Relaxed structures from a DFT study of the etch step (*Ge)2Ge(OH)2 + H2O(g) → (*Ge)Ge(OH)3 + *GeH (H2O breaking the Ge-Ge back bond; once the site has reacted with 1 H2O) on Ge(111), with one H on each top Ge atom

They can include metastable forms, forms that only their symmetry keeps from distorting, and reference structures, such as a clean host or a free molecule. Many lattices were held, and may come from another functional. Learned potentials proposed many of the starting structures, and made any amorphous part.

A slab (54 Ge, 22 H and 3 O atoms), relaxed in r2SCAN+rVV10 with the first 27 atoms held:
79
Lattice="11.9997 0 0 -5.9999 10.3921 0 0 0 27.5" pbc="T T F"
H 0 0 6
H 4 0 6
H 8 0 6
H -2 3.464 6
H 2 3.464 6
H 6 3.464 6
H -4 6.928 6
H 0 6.928 6
H 4 6.928 6
Ge 0 0 7.541
Ge 4 0 7.541
Ge 8 0 7.541
Ge -2 3.464 7.541
Ge 2 3.464 7.541
Ge 6 3.464 7.541
Ge -4 6.928 7.541
Ge 0 6.928 7.541
Ge 4 6.928 7.541
Ge 0 2.309 8.358
Ge 4 2.309 8.358
Ge 8 2.309 8.358
Ge -2 5.773 8.358
Ge 2 5.773 8.358
Ge 6 5.773 8.358
Ge -4 9.237 8.358
Ge 0 9.237 8.358
Ge 4 9.237 8.358
Ge 4.001 2.244 10.749
Ge -0.004 2.324 10.795
Ge 8.002 2.321 10.793
Ge -1.996 5.78 10.797
Ge 2.007 5.769 10.803
Ge 5.99 5.762 10.798
Ge -4.029 9.21 10.807
Ge 0.032 9.215 10.815
Ge 3.995 9.243 10.815
Ge 3.999 4.535 11.51
Ge 1.992 1.143 11.577
Ge 6.011 1.147 11.594
Ge 10 1.169 11.62
Ge 0.004 4.631 11.633
Ge 8.004 4.631 11.618
Ge -1.999 8.092 11.605
Ge 2.037 8.064 11.705
Ge 5.962 8.061 11.677
Ge 4.01 4.531 13.914
Ge 2.046 1.242 13.998
Ge 5.989 1.239 14.025
H 3.984 6.074 14.048
Ge -1.994 8.138 14.038
Ge 9.996 1.209 14.063
Ge 0 4.687 14.085
Ge 8.013 4.676 14.063
Ge 6.036 8.166 14.145
Ge 1.969 8.164 14.185
Ge 0.068 0.123 14.794
Ge 4.01 0.059 14.819
Ge 2.012 3.523 14.816
Ge 6.007 3.534 14.833
Ge 7.957 0.112 14.86
Ge -1.991 3.515 14.858
Ge -3.967 6.98 14.875
Ge -0.036 6.988 14.906
Ge 4.018 7.626 15.457
H 3.996 0.063 16.368
H 0.107 0.178 16.351
H 7.923 0.187 16.403
H 2.109 3.417 16.356
H -2.004 3.496 16.409
H 5.948 3.511 16.376
H -3.92 6.957 16.423
H -0.126 6.985 16.442
O 4.016 6.131 16.49
H 4.439 9.566 16.764
O 4.035 8.703 16.911
H 2.34 5.747 17.309
H 4.321 6.438 17.356
O 1.529 5.694 17.845
H 1.391 4.752 17.978

A slab (54 Ge, 22 H and 3 O atoms), relaxed in r2SCAN+rVV10 with the first 27 atoms held:
79
Lattice="11.9997 0 0 -5.9999 10.3921 0 0 0 27.5" pbc="T T F"
H 0 0 6
H 4 0 6
H 8 0 6
H -2 3.464 6
H 2 3.464 6
H 6 3.464 6
H -4 6.928 6
H 0 6.928 6
H 4 6.928 6
Ge 0 0 7.541
Ge 4 0 7.541
Ge 8 0 7.541
Ge -2 3.464 7.541
Ge 2 3.464 7.541
Ge 6 3.464 7.541
Ge -4 6.928 7.541
Ge 0 6.928 7.541
Ge 4 6.928 7.541
Ge 0 2.309 8.358
Ge 4 2.309 8.358
Ge 8 2.309 8.358
Ge -2 5.773 8.358
Ge 2 5.773 8.358
Ge 6 5.773 8.358
Ge -4 9.237 8.358
Ge 0 9.237 8.358
Ge 4 9.237 8.358
Ge 0.011 2.313 10.792
Ge 4.006 2.295 10.775
Ge 8.01 2.315 10.79
Ge -1.991 5.77 10.796
Ge 2.011 5.78 10.795
Ge 5.997 5.755 10.818
Ge -4.049 9.203 10.838
Ge 3.978 9.236 10.806
Ge -0.034 9.254 10.758
Ge 2.013 1.144 11.592
Ge 6.013 1.155 11.585
Ge 10.013 1.159 11.604
Ge 0.019 4.621 11.614
Ge 4.003 4.586 11.612
Ge 8.014 4.618 11.632
Ge -2.002 8.082 11.6
Ge 1.946 8.11 11.555
Ge 5.924 8.04 11.737
Ge 2.115 1.21 14.021
Ge 6.088 1.154 14.011
Ge 10.056 1.183 14.043
Ge 4.102 4.507 14.046
Ge -1.876 8.093 14.031
Ge 2.005 8.156 13.964
Ge 0.069 4.633 14.058
Ge 8.054 4.632 14.077
H 3.344 7.464 14.187
Ge 6.136 8.154 14.257
H 4.16 5.983 14.471
Ge 4.092 0.01 14.814
Ge 8.069 0.013 14.821
Ge 0.117 0.13 14.825
Ge -1.933 3.486 14.842
Ge 0.113 6.94 14.839
Ge 6.096 3.414 14.867
Ge 2.069 3.488 14.857
Ge -3.83 6.942 14.867
Ge 5.01 7.402 16.322
H 4.08 0.011 16.364
H 8.024 0.011 16.366
H 0.109 0.281 16.376
H 6.101 3.262 16.4
H 2.053 3.439 16.404
H -1.929 3.461 16.393
H -3.752 6.906 16.414
H 0.096 6.968 16.385
O 3.261 7.642 16.621
O 5.37 5.724 16.819
H 6.04 5.756 17.513
H 5.992 9.171 17.5
H 3.12 7.622 17.577
O 5.846 8.233 17.672

A slab (54 Ge, 22 H and 3 O atoms), relaxed in r2SCAN+rVV10 with the first 27 atoms held:
79
Lattice="11.9997 0 0 -5.9999 10.3921 0 0 0 27.5" pbc="T T F"
H 0 0 6
H 4 0 6
H 8 0 6
H -2 3.464 6
H 2 3.464 6
H 6 3.464 6
H -4 6.928 6
H 0 6.928 6
H 4 6.928 6
Ge 0 0 7.541
Ge 4 0 7.541
Ge 8 0 7.541
Ge -2 3.464 7.541
Ge 2 3.464 7.541
Ge 6 3.464 7.541
Ge -4 6.928 7.541
Ge 0 6.928 7.541
Ge 4 6.928 7.541
Ge 0 2.309 8.358
Ge 4 2.309 8.358
Ge 8 2.309 8.358
Ge -2 5.773 8.358
Ge 2 5.773 8.358
Ge 6 5.773 8.358
Ge -4 9.237 8.358
Ge 0 9.237 8.358
Ge 4 9.237 8.358
Ge 4 2.237 10.746
Ge -0.002 2.321 10.794
Ge 8.003 2.324 10.793
Ge -1.996 5.784 10.797
Ge 2.014 5.77 10.798
Ge 5.988 5.763 10.797
Ge -4.026 9.212 10.815
Ge 0.031 9.218 10.815
Ge 4 9.243 10.813
Ge 4.001 4.525 11.501
Ge 1.992 1.146 11.591
Ge 6.012 1.151 11.595
Ge 9.999 1.168 11.616
Ge 0.007 4.633 11.617
Ge 8.003 4.635 11.617
Ge -1.994 8.095 11.621
Ge 2.039 8.068 11.69
Ge 5.964 8.061 11.686
Ge 4.009 4.556 13.902
Ge 2.041 1.267 14.022
Ge 5.982 1.263 14.026
H 4.006 6.105 13.952
Ge 9.995 1.214 14.058
Ge 0.003 4.687 14.062
Ge 8.012 4.687 14.062
Ge -1.989 8.149 14.063
Ge 1.987 8.179 14.164
Ge 6.032 8.164 14.161
Ge 0.062 0.128 14.803
Ge 4.01 0.078 14.83
Ge 7.949 0.124 14.846
Ge -1.991 3.524 14.845
Ge 2.018 3.562 14.833
Ge 6.001 3.558 14.834
Ge -3.964 6.986 14.887
Ge -0.008 6.988 14.883
Ge 4.007 7.568 15.452
H 4.008 0.085 16.38
H 0.076 0.187 16.362
H 7.917 0.19 16.392
H -1.99 3.508 16.396
H 2.084 3.524 16.375
H 5.936 3.534 16.377
O 3.933 6.038 16.364
H -3.921 6.946 16.435
H -0.057 6.946 16.431
H 4.448 9.52 16.763
O 4.002 8.677 16.913
H 3.995 6.208 17.332
H 4.075 7.762 18.472
O 4.094 6.918 18.966
H 3.264 6.891 19.451

A slab (54 Ge, 22 H and 3 O atoms), relaxed in r2SCAN+rVV10 with the first 27 atoms held:
79
Lattice="11.9997 0 0 -5.9999 10.3921 0 0 0 27.5" pbc="T T F"
H 0 0 6
H 4 0 6
H 8 0 6
H -2 3.464 6
H 2 3.464 6
H 6 3.464 6
H -4 6.928 6
H 0 6.928 6
H 4 6.928 6
Ge 0 0 7.541
Ge 4 0 7.541
Ge 8 0 7.541
Ge -2 3.464 7.541
Ge 2 3.464 7.541
Ge 6 3.464 7.541
Ge -4 6.928 7.541
Ge 0 6.928 7.541
Ge 4 6.928 7.541
Ge 0 2.309 8.358
Ge 4 2.309 8.358
Ge 8 2.309 8.358
Ge -2 5.773 8.358
Ge 2 5.773 8.358
Ge 6 5.773 8.358
Ge -4 9.237 8.358
Ge 0 9.237 8.358
Ge 4 9.237 8.358
Ge 4.001 2.25 10.749
Ge -0.008 2.314 10.797
Ge 8.011 2.313 10.796
Ge -1.999 5.784 10.794
Ge 1.999 5.78 10.796
Ge 6.004 5.776 10.797
Ge -4.027 9.217 10.814
Ge 0.022 9.222 10.81
Ge 4 9.245 10.818
Ge 4.002 4.554 11.474
Ge 1.995 1.151 11.589
Ge 6.01 1.152 11.588
Ge 0.001 4.627 11.611
Ge 8.006 4.625 11.614
Ge -1.999 8.093 11.614
Ge 10.003 1.16 11.653
Ge 2.03 8.075 11.686
Ge 5.967 8.07 11.699
Ge 4.019 4.498 13.866
Ge 2.023 1.21 14.016
Ge 6 1.21 14.015
Ge 10.009 1.177 14.106
Ge -0.004 4.667 14.055
Ge 8.019 4.665 14.057
H 4.019 6.027 14.114
Ge -1.997 8.134 14.055
Ge 1.982 8.156 14.156
Ge 6.049 8.16 14.176
Ge 4.015 0.061 14.824
Ge 2.01 3.51 14.794
Ge 6.015 3.504 14.805
Ge 0.065 0.102 14.886
Ge 7.957 0.093 14.875
Ge -1.991 3.497 14.853
Ge -3.961 6.96 14.887
Ge -0.015 6.969 14.864
Ge 4.012 7.66 15.464
H 2.102 3.522 16.344
H 3.76 5.459 16.33
H 4.027 0.058 16.374
H 0.188 0.199 16.418
H 7.838 0.178 16.412
H -1.987 3.523 16.402
H 5.92 3.513 16.351
H -3.906 6.921 16.433
H -0.071 6.923 16.417
O 4.081 9.016 16.63
O 3.884 6.34 16.703
H 3.42 8.856 17.336
H 2.669 7.069 17.972
H 1.302 7.766 18.083
O 2.224 7.852 18.345

A slab (54 Ge, 22 H and 3 O atoms), relaxed in r2SCAN+rVV10 with the first 27 atoms held:
79
Lattice="11.9997 0 0 -5.9999 10.3921 0 0 0 27.5" pbc="T T F"
H 0 0 6
H 4 0 6
H 8 0 6
H -2 3.464 6
H 2 3.464 6
H 6 3.464 6
H -4 6.928 6
H 0 6.928 6
H 4 6.928 6
Ge 0 0 7.541
Ge 4 0 7.541
Ge 8 0 7.541
Ge -2 3.464 7.541
Ge 2 3.464 7.541
Ge 6 3.464 7.541
Ge -4 6.928 7.541
Ge 0 6.928 7.541
Ge 4 6.928 7.541
Ge 0 2.309 8.358
Ge 4 2.309 8.358
Ge 8 2.309 8.358
Ge -2 5.773 8.358
Ge 2 5.773 8.358
Ge 6 5.773 8.358
Ge -4 9.237 8.358
Ge 0 9.237 8.358
Ge 4 9.237 8.358
Ge 3.998 2.245 10.747
Ge -0.011 2.314 10.799
Ge 8.015 2.312 10.798
Ge -1.997 5.784 10.794
Ge 2 5.778 10.794
Ge 6.001 5.775 10.793
Ge -4.024 9.217 10.813
Ge 0.027 9.216 10.813
Ge 4.001 9.254 10.819
Ge 4.002 4.549 11.469
Ge 1.991 1.15 11.589
Ge 6.01 1.151 11.581
Ge 0.002 4.627 11.613
Ge 8.004 4.626 11.607
Ge -1.998 8.092 11.617
Ge 10.004 1.165 11.677
Ge 2.041 8.072 11.689
Ge 5.965 8.07 11.685
Ge 3.996 4.503 13.861
Ge 2.019 1.228 14.014
Ge 5.98 1.218 14.005
Ge 8.022 4.674 14.047
Ge 10.008 1.198 14.146
Ge -0.009 4.676 14.055
H 4.005 6.04 14.081
Ge -1.991 8.137 14.059
Ge 1.979 8.162 14.164
Ge 6.042 8.169 14.155
Ge 4 0.065 14.823
Ge 1.999 3.523 14.812
Ge 6.011 3.518 14.785
Ge 0.075 0.1 14.878
Ge 7.938 0.102 14.862
Ge -1.994 3.524 14.878
Ge -3.968 6.97 14.874
Ge -0.013 6.972 14.88
Ge 4.017 7.616 15.456
H 5.916 3.524 16.335
H 4.352 5.446 16.343
H 0.22 0.131 16.41
H 4.011 0.077 16.372
H 7.788 0.146 16.397
H 2.101 3.524 16.355
H -1.997 3.611 16.417
H -3.924 6.926 16.422
H -0.06 6.933 16.427
O 4.059 6.3 16.68
O 3.961 8.877 16.778
H 10.033 0.227 17.321
O 10.135 1.157 17.596
H 4.143 8.393 17.595
H 9.339 1.351 18.098

A slab (54 Ge, 22 H and 3 O atoms), relaxed in r2SCAN+rVV10 with the first 27 atoms held:
79
Lattice="11.9997 0 0 -5.9999 10.3921 0 0 0 27.5" pbc="T T F"
H 0 0 6
H 4 0 6
H 8 0 6
H -2 3.464 6
H 2 3.464 6
H 6 3.464 6
H -4 6.928 6
H 0 6.928 6
H 4 6.928 6
Ge 0 0 7.541
Ge 4 0 7.541
Ge 8 0 7.541
Ge -2 3.464 7.541
Ge 2 3.464 7.541
Ge 6 3.464 7.541
Ge -4 6.928 7.541
Ge 0 6.928 7.541
Ge 4 6.928 7.541
Ge 0 2.309 8.358
Ge 4 2.309 8.358
Ge 8 2.309 8.358
Ge -2 5.773 8.358
Ge 2 5.773 8.358
Ge 6 5.773 8.358
Ge -4 9.237 8.358
Ge 0 9.237 8.358
Ge 4 9.237 8.358
Ge 3.999 2.234 10.745
Ge -0.002 2.321 10.794
Ge 8.002 2.321 10.793
Ge -2 5.783 10.796
Ge 2.013 5.768 10.797
Ge 5.988 5.762 10.797
Ge -4.029 9.21 10.815
Ge 0.029 9.214 10.814
Ge 4 9.243 10.813
Ge 4.001 4.522 11.498
Ge 1.991 1.144 11.591
Ge 6.011 1.147 11.593
Ge 10 1.167 11.616
Ge 0.004 4.633 11.614
Ge 8.001 4.632 11.618
Ge -1.997 8.093 11.62
Ge 2.038 8.066 11.688
Ge 5.963 8.061 11.687
Ge 4.007 4.554 13.899
H 4.005 6.104 13.943
Ge 2.039 1.264 14.022
Ge 5.981 1.262 14.024
Ge 9.996 1.214 14.058
Ge 0 4.685 14.059
Ge 8.01 4.687 14.063
Ge -1.99 8.148 14.063
Ge 1.989 8.175 14.161
Ge 6.034 8.168 14.161
Ge 0.061 0.128 14.811
Ge 4.01 0.077 14.829
Ge 7.948 0.122 14.84
Ge -1.993 3.524 14.846
Ge 2.016 3.56 14.83
Ge 5.998 3.558 14.833
Ge -3.965 6.986 14.89
Ge -0.008 6.986 14.88
Ge 4.01 7.565 15.445
O 3.96 6.031 16.349
H 4.01 0.084 16.379
H 0.08 0.19 16.367
H 7.923 0.188 16.388
H -1.988 3.508 16.396
H 2.085 3.529 16.372
H 5.932 3.53 16.375
H -3.921 6.947 16.437
H -0.05 6.945 16.429
H 4.326 9.548 16.75
O 3.994 8.659 16.915
H 3.952 6.201 17.32
H 3.935 7.747 18.483
O 3.917 6.89 18.955
H 3.051 6.846 19.37

A slab (54 Ge, 22 H and 3 O atoms), relaxed in r2SCAN+rVV10 with the first 27 atoms held:
79
Lattice="11.9997 0 0 -5.9999 10.3921 0 0 0 27.5" pbc="T T F"
H 0 0 6
H 4 0 6
H 8 0 6
H -2 3.464 6
H 2 3.464 6
H 6 3.464 6
H -4 6.928 6
H 0 6.928 6
H 4 6.928 6
Ge 0 0 7.541
Ge 4 0 7.541
Ge 8 0 7.541
Ge -2 3.464 7.541
Ge 2 3.464 7.541
Ge 6 3.464 7.541
Ge -4 6.928 7.541
Ge 0 6.928 7.541
Ge 4 6.928 7.541
Ge 0 2.309 8.358
Ge 4 2.309 8.358
Ge 8 2.309 8.358
Ge -2 5.773 8.358
Ge 2 5.773 8.358
Ge 6 5.773 8.358
Ge -4 9.237 8.358
Ge 0 9.237 8.358
Ge 4 9.237 8.358
Ge -0.01 2.318 10.796
Ge 3.996 2.293 10.772
Ge 7.993 2.317 10.793
Ge -2.003 5.769 10.798
Ge 1.998 5.761 10.819
Ge 5.993 5.777 10.791
Ge 0.055 9.208 10.837
Ge 4.015 9.239 10.808
Ge -3.955 9.258 10.755
Ge 6.061 8.113 11.524
Ge 5.994 1.149 11.588
Ge 1.99 1.157 11.592
Ge 9.99 1.161 11.617
Ge 3.997 4.584 11.591
Ge 7.99 4.625 11.616
Ge -1.987 8.083 11.594
Ge -0.009 4.621 11.65
Ge 2.077 8.041 11.754
Ge 6.038 8.156 13.924
Ge 1.931 1.15 14.024
Ge 5.907 1.212 14.013
Ge 3.916 4.494 14.016
Ge -2.078 8.096 14.02
Ge 9.952 1.187 14.06
Ge -0.041 4.65 14.103
Ge 7.948 4.636 14.062
H 4.701 7.468 14.163
Ge 1.921 8.14 14.286
H 3.81 5.975 14.411
Ge 3.936 0.01 14.811
Ge 11.945 0.004 14.818
Ge 7.895 0.122 14.837
Ge 7.928 6.949 14.822
Ge 1.922 3.418 14.862
Ge 5.948 3.493 14.854
Ge 9.95 3.492 14.859
Ge -0.13 6.961 14.902
Ge 3.217 7.33 16.267
H 3.961 0.01 16.362
H 7.843 0.294 16.385
H 1.969 3.294 16.4
H 5.949 3.441 16.399
H 9.943 3.468 16.408
H -0.276 6.965 16.439
H 7.936 7 16.369
H 5.988 10.342 16.365
O 4.876 6.716 16.566
O 2.212 5.963 16.832
H 5.313 7.358 17.142
H 2.605 9.312 17.369
H 2.689 5.48 17.519
O 3.257 8.614 17.512

A slab (54 Ge, 22 H and 3 O atoms), relaxed in r2SCAN+rVV10 with the first 27 atoms held:
79
Lattice="11.9997 0 0 -5.9999 10.3921 0 0 0 27.5" pbc="T T F"
H 0 0 6
H 4 0 6
H 8 0 6
H -2 3.464 6
H 2 3.464 6
H 6 3.464 6
H -4 6.928 6
H 0 6.928 6
H 4 6.928 6
Ge 0 0 7.541
Ge 4 0 7.541
Ge 8 0 7.541
Ge -2 3.464 7.541
Ge 2 3.464 7.541
Ge 6 3.464 7.541
Ge -4 6.928 7.541
Ge 0 6.928 7.541
Ge 4 6.928 7.541
Ge 0 2.309 8.358
Ge 4 2.309 8.358
Ge 8 2.309 8.358
Ge -2 5.773 8.358
Ge 2 5.773 8.358
Ge 6 5.773 8.358
Ge -4 9.237 8.358
Ge 0 9.237 8.358
Ge 4 9.237 8.358
Ge -0.007 2.316 10.789
Ge 3.997 2.305 10.777
Ge 7.993 2.315 10.791
Ge -2.007 5.772 10.795
Ge 2.005 5.759 10.817
Ge 5.993 5.783 10.795
Ge 0.051 9.209 10.837
Ge 4.027 9.236 10.807
Ge -3.961 9.256 10.758
Ge 1.995 1.159 11.585
Ge 5.993 1.15 11.59
Ge 9.994 1.16 11.603
Ge -0.009 4.62 11.625
Ge 4.003 4.597 11.62
Ge 7.988 4.623 11.613
Ge -1.992 8.083 11.6
Ge 6.063 8.111 11.557
Ge 2.079 8.043 11.734
Ge 1.928 1.159 14.009
Ge 5.904 1.202 14.019
Ge 9.958 1.185 14.043
Ge -2.115 8.093 14.032
Ge 6.008 8.162 13.966
Ge 3.921 4.505 14.056
Ge -0.042 4.636 14.069
Ge 7.945 4.631 14.058
H 4.663 7.486 14.194
Ge 1.874 8.15 14.255
H 3.884 5.973 14.509
Ge 3.924 0.012 14.814
Ge 11.951 0.02 14.823
Ge 7.902 0.124 14.824
Ge 9.952 3.489 14.843
Ge 7.898 6.938 14.84
Ge 1.919 3.419 14.864
Ge 5.952 3.476 14.855
Ge -0.16 6.943 14.866
Ge 2.996 7.409 16.324
H 0.005 0.023 16.368
H 3.94 0.018 16.364
H 7.911 0.274 16.376
H 1.907 3.267 16.397
H 5.973 3.43 16.402
H 9.964 3.47 16.394
H -0.229 6.899 16.413
H 7.923 6.965 16.386
O 4.734 7.714 16.631
O 2.675 5.724 16.824
H 2.038 5.747 17.549
H 2.007 9.159 17.523
H 4.863 7.738 17.588
O 2.129 8.213 17.671
